First-principles data

GGA-PBEsol gives GaSiSb (space group P-3m1) (on the lattice of GaGeSb) a near-Fermi-level density of states (DOS, window half-width ≈ 0.2 eV) of 0.065 states/eV per atom. r2SCAN+D3(BJ) predicts that Nb2CdCl6 (space group C2/m) has a V/N of 21.6 Å³/atom. r²SCAN gives AlB2-type MgB2 (space group P6/mmm) (+1.5% uniaxial strain along [11-20]) (remark: without LO-TO splitting) a highest optical phonon frequency at Γ of 705 cm^-1. GGA-PBEsol predicts that LaCu2InO4 (space group P-3m1) has a V/N of 15.9 Å³/atom. GGA-PBEsol gives TaS (space group P-6m2) a V/N of 15.0 Å³/atom. r²SCAN predicts that CsGeSbCl6 (space group P312) (on the lattice of CsGeSbBr6) has an average nearest-neighbor distance ⟨d_NN⟩ of 2.827 Å and a ⟨d_NN⟩ (Cl site, 2-fold coordination) of 2.720 Å. r2SCAN+D3(BJ)-ATM predicts that Cd2SiGePAs3 (space group P1) has a calculated band gap E_g of 0.95 eV. GGA-PBEsol predicts that Eu2Cu2SiGe (space group P-6m2) (in the Ca2Cu2SiGe lattice) has a total magnetic moment per atom of 2.18 Bohr magnetons per atom. GGA-PBEsol gives CaZn3S2Se2 (space group Amm2) (remark: without LO-TO splitting) a highest optical phonon frequency at Γ of 338 cm^-1. HSE predicts that Hg2Cd2S3Te (space group R3m) has a calculated band gap E_g of 0.00 eV. HSE gives SrLaCo (space group Cmcm) a V/N of 33.8 Å³/atom. r²SCAN gives RuPtO4 (space group Cmmm) (remark: doubtful) a frequency of the lowest Γ-point optical mode (negative values denote imaginary frequencies) of 117.0 cm^-1. BLYP gives BaSc2O2 (space group I4/mmm) a heat of formation of -2.41 eV/atom. GGA-PBEsol predicts that double perovskite MgLa2GeO6 (remark: doubtful: two programs disagree under PBEsol) has an optical birefringence (extraordinary minus ordinary) of -0.045. r²SCAN gives AuAlS2 (space group P42/m) a conduction-band effective mass of 0.57 m_e. OFR2 predicts that Mn3Ni2 (space group P4/mmm) (remark: doubtful) has a total magnetic moment per atom of 1.92 Bohr magnetons per atom. GGA-PBEsol gives zinc-blende beryllium sulphide (3 GPa) (remark: without LO-TO splitting) a highest optical phonon frequency at Γ of 601 cm^-1. Measurements on SbTaO4 (phase not stated) find a band gap of 3.7 eV (powder). HSE gives SbTaO4 (space group Pnc2) a calculated band gap E_g of 3.93 eV. r²SCAN gives CaLaPd2As2 (space group P-3m1) (+2.4% strain applied along the [11-20] axis) a V/N of 22.0 Å³/atom. GGA-PBEsol gives Ca3CuAg2 (space group P4/mmm) a V/N of 23.1 Å³/atom. optB88-vdW gives RbKH2I4 (space group I222) a frequency of the lowest Γ-point optical mode (negative values denote imaginary frequencies) of 24.04 cm^-1. MACE-MPA-0 (machine-learned potential) predicts that InYTe2 (space group R3m) has a bulk modulus K of 26 GPa. r²SCAN gives K2CdSnS4 (space group I-42m) (3 GPa) (remark: without LO-TO splitting) a highest optical phonon frequency at Γ of 368 cm^-1. HSEsol predicts that Cr3N (space group P6322) has a V/N of 9.5 Å³/atom. GGA-PBEsol predicts that ordered Ga0.5Al0.5As (space group R3m) has a frequency of the lowest Γ-point optical mode (negative values denote imaginary frequencies) of 51.85 cm^-1. r2SCAN+D4 gives ordered In0.2Ga0.8As (space group I-4m2) a directionally averaged hole effective mass (harmonic mean) of 0.109 m_e. PET-OMat-S (machine-learned potential) gives W5Al (space group P4/mmm) a frequency of the lowest Γ-point optical mode (negative values denote imaginary frequencies) of 83.92 cm^-1. PET-MAD-S 1.6+D3(BJ) (machine-learned potential) gives Cd4MgSe2Te3 (space group R3m) a frequency of the lowest Γ-point optical mode (negative values denote imaginary frequencies) of 21.74 cm^-1, an average κ_L at 300 K of 3.127 W/mK, a phonon thermal conductivity κ_ph in the plane normal to c at 300 K of 3.409 W/mK and an average lattice thermal conductivity of the isotopically pure crystal at 300 K of 3.179 W/mK. r²SCAN gives Lu2N (space group P-3m1) a resistivity ρ at 300 K of 45.1 μΩ·cm. SevenNet-0 (machine-learned potential) predicts that Cr2AlB (space group P63/mmc) (+1.6% strain along [11-20], no Poisson relaxation) (remark: without LO-TO splitting) has a highest optical phonon frequency at Γ of 857 cm^-1. HSE gives ScAu4 (space group I4/m) (+0.8% strain applied along the [110] axis) (remark: without LO-TO splitting) a highest optical phonon frequency at Γ of 217 cm^-1. MACE-MPA-0 (machine-learned potential) gives Au2CuSn (space group Pm) a V/N of 19.6 Å³/atom.